First-principles data

## hexagonal lanthanum oxide, hydrogen interstitial defect adjacent to a silicon atom occupying a lanthanum lattice site (H_i–Si_La), charge +1, spin 1/2, about C1 symmetry, nucleus: La with 7 O at 2.33 to 2.80 Å and 1 H at 2.79 Å, with the most spin
DD-PBE0 on HSE06 geometries results
remark: hardly checked against measurements for such a metal; this charge is never the stable one; probably depends on the cell's size; the orbital term is left out, and may be large; the isotropic part lacks core polarization
A_iso(¹³⁹La): 61.5 MHz
lanthanum-139 axial hyperfine parameter b (with A∥ = a + 2b): 12.8 MHz